Simulation summary

Calculations on the B_i defect in Al3Ni2 (#164) (B takes a site of Ni and pushes that atom out, under 1 bar each of B2H6 and H2, if no compound forms) with r2SCAN+rVV10 on rescaled r2SCAN geometries (remark: not checked against measurements; the lowest interstitial has a host atom off its site, which may take a high barrier to reach; in the undisturbed crystal it would dissolve less, bind to vacancies more strongly and perhaps move faster; beyond the dilute limit, so only a formal value) yield a log₁₀ solubility of B (B/host atomic ratio) at 800 °C of -0.5.